Simulation summary

crystal	symmetry	method	calculated energy band gap [eV]
ZrWO5	Amm2	r²SCAN	0.45